1. cadmium stannate (Pbam, No. 55): GGA-PBEsol formation enthalpy -1.41 eV atom⁻¹